Ga4Sb3As (R3m) by r2SCAN+rVV10 → density 5.54 g/cm³, energy above competing phases 27 meV/atom, cohesive energy 3.18 eV/atom, states at Fermi level 0.01 per eV per atom
ScZr2Sb (#82) by r²SCAN → shear modulus 47 GPa, Young's modulus 121 GPa
AgCuHgGeTe4 (#82), (102)-oriented surface by r²SCAN → surface energy 0.30 J/m2
Cu2MgSiSe3S (#8) by r2SCAN+rVV10 → volume 20.8 Å³/atom
YHf3N4 (Cmmm), (201) surface by r²SCAN → work function 1.77 eV
chalcopyrite ZnSiAs2 (#122) by r2SCAN with the gap of HSE06, with independent particles → highest principal long-wave refractive index 3.24, energy of the single oscillator that stands for its dispersion 4.2 eV
h-YInO3, temperature: 300, carriers: electrons, doping: 19 by AMSET in r2SCAN → mobility of electrons at 300 K by AMSET 107 cm²/(V s), Seebeck coefficient with 10¹⁹ electrons per cm³ at 300 K by AMSET -149 μV/K, peak power factor with electrons at 300 K by AMSET 3.6 μW/(cm K²)
Pt3AuBi8 (#148) by r²SCAN → formation energy -0.20 eV/atom
dolomite-type MgSn(BO3)2 by harmonic phonons in HSE06 (as a correction to r2SCAN's) → mean phonon frequency by HSE06 559 cm⁻¹, zero-point energy by HSE06 103.9 meV per atom, lowest phonon among the waves that double the cell (negative if imaginary) by HSE06 97 cm⁻¹, highest phonon by HSE06 1431 cm⁻¹
TlSn2Se3 (#164), (0001)-oriented surface by r2SCAN+rVV10 → surface energy 0.36 J/m2
V4O9 (#62) by r2SCAN+U → density 3.82 g/cm³, energy above competing phases 9 meV/atom, states at Fermi level 0.10 per eV per atom; vs experiment: density = 3.77 g/cm³ (orthorhombic, X-ray density)
CsCuAu2S2 (#12) by a thermal average over PBEsol's bands (fitted to HSE06's, with spin-orbit coupling) → electrons' conductivity mass 0.36 mₑ
CdPb2Sb2 (#166) by r2SCAN+rVV10 → density 8.63 g/cm³, cohesive energy 2.53 eV/atom, states at Fermi level 0.53 per eV per atom
Rh4GeAs3 (#6), (011)-oriented surface by r²SCAN → surface energy 1.05 J/m2
Y2Pd7Al12 (#174) by linear response in LDA → largest Stoner factor 0.27
IrV3O9 (#15) by r2SCAN+U with the gap of HSE06, with independent particles → film's extinction coefficient k at 365 nm 1.03, film's refractive index n at 365 nm 2.07